According to r²SCAN+rVV10, a single Ge adatom on Cu(111) has a nearest Cu neighbor distance at the minimum-energy binding site of 2.37 angstrom, an adatom height at the lowest-energy site, relative to the outermost atom of the clean surface of 1.84 angstrom, a net Bader charge at the lowest-energy adsorption site of 0.18 e, a magnitude of the Hirshfeld atomic spin population N↑ − N↓ of the adatom at the minimum-energy site of 0.00 μB and an E_hcp − E_fcc of 0.049 eV.